DFT results

HSE06 ΔSCF on r²SCAN+rVV10 geometries predicts that a C atom (in C4H11O3Si; bonded to 2 H, O and C; one of 2 alike) of the adsorbed product of the step O-Si(OEt)3* + H2O → O-Si(OH)(OEt)2* + EtOH (earlier: Si(OEt)4 binds at O-H and loses OEt as EtOH) on silanol-terminated SiO2 (α-cristobalite, (101) face) with 4.9 single ≡Si–OH sites per nm² (coverage 0.61 per nm²) (remark: not checked against measurements; the product may have lower forms) has a core-level C 1s binding-energy shift (relative to C bonded to 2 H, O and C in gaseous Si(OEt)4) of 0.18 eV.

HSE predicts that the C_O-Si_Hf complex in monoclinic hafnium zirconate [No. 7] (an ordered alloy, in its lowest form at each charge) (remark: its two charges lie on unlike sites or axes; not checked against measurements) has a charge-state transition level (2+/1+) referenced to the VBM of 3.45 eV, a ∂(ε(+2/+1) − E_VBM)/∂P of 37 meV/GPa and a pressure coefficient of the (+2/+1) transition level relative to the conduction band, as depth below the CBM of -26 meV/GPa.

ωB97M-V//ωB97X-D3(BJ) predicts that the gas-phase dissociative electron attachment e⁻ + La(NH2)2 → La(NH2)⁻ + NH2 (remark: not checked against measurements) has a 0 K thermochemical limit for the reaction of 3.43 eV.

r²SCAN+rVV10//rev-vdW-DF2 gives the decomposition of *Si3H8 to *SiH3SiH2 and *SiH3 over ScSi(010) terminated by both Sc and Si (lattice constants c < a < b) (remark: the same calculation in rev-vdW-DF2 missed its lab check; it probably has a faster way to split) a reaction barrier measured from the adsorbed reactant of 0.16 eV and an ETS − E(gas-phase reactant) of -2.20 eV.

r²SCAN predicts that O at an interstitial site in amorphous Ga-Zn oxide (Ga:Zn = 1:1 at. ratio) (charge -2, as an oxide ion, with O bonded to Ga at 1.85 Å, Zn at 1.91 Å, Zn at 1.95 Å) (remark: a learned potential made the glass) has a largest harmonic vibrational wavenumber with only the defect atoms free to move of 575 cm^-1 and a q_Bader of that O of -1.29 e.

TASK gives a vacant O site near the interface of the Hf0.5Zr0.5O2/SiO2 stack on the (001) face of Si (2.2 Å into the amorphous SiO2 from interface 1, the upper (001) face of Si against SiO2, at a site bonded to 2 Si) (remark: one site in one model; one charge is only metastable; not converged with the cell's size; the same calculation in HSE06 missed its lab check) a thermodynamic transition level ε(+2/+1) relative to the Si valence band maximum of -1.61 eV and a thermodynamic transition level ε(+1/0) relative to the Si valence band maximum of -0.49 eV.

r²SCAN gives interstitial H near the interface of amorphous Al2O3 on amorphous InGaZnO4 (2.1 Å into the amorphous InGaZnO4 from interface 1, bonded to 1 O at charge +1, bonded to 1 Zn at charge -1) (remark: one site in one model; one charge is only metastable; the same calculation in HSE06 missed its lab check) an Et − Ev (+1/0), a-InGaZnO4 of 4.99 eV and an Et − Ev (+1/-1), a-InGaZnO4 of 2.96 eV.

LAK on r²SCAN geometries gives an In atom (bonded to 6 O; to 5 O without the defect; 3.32 Å from the defect) at interstitial H (charge -1; as a hydroxyl; nearest metals In at 2.6 Å, In at 2.7 Å, In at 2.8 Å, In at 2.8 Å and In at 3.1 Å) in In2O3 in the amorphous phase (remark: such values missed their lab check, which had only other elements; a learned potential made the glass; it may ionize in a larger cell; metals trap two of the electrons, and in HSE06 such forms are almost never as stable as charge +1; includes a lasting rearrangement of the glass) a C_Q(¹¹⁵In) of -186 MHz.

ωB97M(2) with measured sublimation enthalpies and rev-vdW-DF2's formation energy of the solid gives the reaction Pt(acac)2(g) + 1/3 Si3H8(g) → PtSi(s) + 2 CH3C(O)CHCCH2(g) + 1/3 H2(g) + 2 H2O(g) (acac: acetylacetonate) (remark: the same calculation in ωB97M-V missed its lab check) a 298 K reaction enthalpy of 0.41 eV.

rev-vdW-DF2 on r²SCAN+rVV10 geometries gives one NH3 molecule in amorphous SiBCN with 8 at.% H (Si28B24N54C8H10 model) (at one cell's lowest site, centred 2.45 Å from the nearest atom of the undisturbed glass, closest contact H to N 1.75 Å) (remark: not checked against measurements; the glass is a bond-switching model; for the intact gas, which may also react with the glass) an energy of solution from the gas phase (negative if energetically favourable) of -1.70 eV.

GGA-PBEsol gives the Σ99 (771)[1-10] symmetric tilt grain boundary in fcc Ag (remark: not checked against measurements; a lower structure may exist; may depend on the cell's size) a work of separation of 1.99 J/m^2.

r²SCAN gives S migration by the interstitial mechanism in IrAl [Pm-3m] (at the highest saddle for diffusion in three dimensions, S next to 4 Al and 2 Ir) (remark: the real crystal is probably full of vacancies, unlike this ideal one; rough, from a coarse k-mesh) an Ω_rel of 26.2 Å^3.

DD-PBE0 predicts that N on O's site in amorphous In-Ga-Zn oxide (In:Ga:Zn = 1:1:4) (mean over sites, Fermi level at the conduction band minimum, against ½N2 and ½O2) (remark: a learned potential made the glass; not checked against measurements, and a related check on crystals missed) has an energy of formation for charge state +1 of 5.98 eV and an energy of formation for charge state -1 of 3.60 eV.

HSE predicts that an N vacancy in the near-interface region of Si3N4 on polar-face Al0.25Ga0.75N (0.8 Å into the Al0.25Ga0.75N from interface 2, the N face, (000-1), of Al0.25Ga0.75N against Si3N4, at a site bonded to 3 Ga + 1 Si) (remark: one site in one model) has a total spin moment in charge state -1 of 0.00 μB and a shortest Si-Ga internuclear distance across the vacancy with the defect in charge state -1 of 2.47 angstrom.

r²SCAN+rVV10 predicts that SiMeCl3 adsorbed on bare Mo(110) (coverage 0.89 per nm², intact) (remark: at best metastable, as a reacted form is lower in r2SCAN+rVV10) has an adsorbate net charge from Bader analysis of -0.10 e and an adsorbate-induced work function change of -0.83 eV.

r²SCAN with HSE06 band edges gives a Ru_B center in c-boron monophosphide a zero-phonon energy for hole capture at a centre of charge 0 of 1.27 eV, a lattice relaxation energy for hole capture by the 0 charge state of 0.28 eV, an avg. phonon energy (h⁺ capture at q = 0) of 42 meV, a lower bound on the Huang–Rhys factor S for hole capture in charge state 0 of 6.7, a classical activation energy for non-radiative capture of a hole by the defect with charge 0 of 0.85 eV and an emission FWHM at 300 K for hole capture in charge state 0 of 0.31 eV.

ωB97M-V//r²SCAN+rVV10 predicts that the reaction Ru(tmm)(CO)3 → Ru(tmm)(CO)2* + CO (Ru(tmm)(CO)3 = tricarbonyl(trimethylenemethane)ruthenium) on AlN(0001) with a mixed 3:1 NH2:NH3 termination, one group on every top Al atom (1.00 nm² cell) (remark: r2SCAN+rVV10 missed its lab check on barriers; the polar slab has an unscreened field; the saddle may be that of another motion) has an activation energy Ea referenced to the adsorbed state of 2.05 eV and an energy of the transition state with respect to the separated reactants of 1.50 eV.

optB88-vdW//rev-vdW-DF2 gives Co(acac)2 adsorbed on Si-terminated CoSi2(111) precovered with 4.0 Si per nm² (1.49 nm² cell, acac: acetylacetonate) (remark: the same calculation in rev-vdW-DF2 missed its lab check on clean surfaces) an adsorption energy E_ads (negative = bound) of -2.30 eV.

HSE06 on r²SCAN geometries predicts that an O atom (neighbours Ga at 1.86 Å (which has 3 O), In at 2.12 Å (6 O), In at 2.16 Å (6 O), In at 2.37 Å (6 O); 2.91 Å from the defect) at an O vacancy (charge +1; the missing O was bonded to 1 In, 1 Ga and 2 Zn; nearest metals Ga at 1.9 Å, Zn at 2.0 Å, Zn at 2.3 Å, In at 2.5 Å and Zn at 3.0 Å) in amorphous phase of InGaZnO4 (3 K/ps quench) (remark: a learned potential made the glass; this form is never the stable one in HSE06) has a Ns↑ − Ns↓ in the atom's PAW sphere of 0.006 electrons and a p contribution to the atom's net spin in its projector augmented-wave (PAW) sphere of 0.051 electrons.

B2GP-PLYP-D3(BJ)//ωB97X-D3(BJ) gives the gas-phase dissociative ionization e⁻ + Ru(C4H6) → Ru + 1,3-C4H6⁺ + 2 e⁻ (ligand: butadiene) (remark: not checked against measurements; an atom's spin-orbit lowering may be too small) a 0 K thermochemical limit for the reaction of 11.35 eV.

r²SCAN predicts that a Zn atom (bonded to 5 O; 3.79 Å from the defect) at an O vacancy holding two H (charge +2; as one H on metal and a hydroxyl; the missing O was bonded to 3 In and 1 Zn; nearest metals Zn at 1.9 Å, In at 2.2 Å, In at 2.2 Å, In at 2.7 Å and Zn at 3.3 Å) in amorphous InZnO_x (In/Zn = 1/1) (remark: such values missed their lab check; a learned potential made the glass; the structure isn't a minimum in HSE06) has a QCC C_Q for Zn-67 of -16.5 MHz and a quadrupolar asymmetry of 0.38.

RPBE gives L12 HfIr3 (remark: not checked against measurements) a specific Sharvin conductance, (001) plane of 0.927 ×10¹⁵ S/m², a specific Sharvin conductance, (110) plane of 0.897 ×10¹⁵ S/m², a specific Sharvin conductance, (111) plane of 0.904 ×10¹⁵ S/m² and a ballistic conductance per area, mean over all planes of 0.910 ×10¹⁵ S/m².

r²SCAN-D4//ωB97X-D3(BJ) predicts that the gas-phase dissociative ionization e⁻ + SnMe3(CH2SiMe3) → SnMe3⁺ + CH2SiMe3 + 2 e⁻ (remark: not checked against measurements) has a 0 K thermochemical limit for the reaction of 9.13 eV.

HSE predicts that aluminum–cerium co-doped tetragonal Hf0.5Zr0.5O2 (P42/nmc), on 12.5% and 6.25% of cation sites respectively, with 3.12% of O sites vacant as compensation (stress-free, one quasi-random Hf13Zr13Al4Ce2O62 cell) (remark: not checked against measurements; the tetragonal cell is distorted, and is tetragonal only on average) has a tr(ε∞)/3 of 4.39.